First-principles data

According to HSE06@PBE, BaSnZr2O6 (space group P4/mmm) (at 8 GPa) has a calculated smallest direct gap of 4.263 eV.
According to SevenNet-l3i5 (machine-learned potential), ZrCrN₂ (space group P4/mmm) (remark: without LO-TO splitting) has a highest Γ-point phonon frequency of 461 1/cm.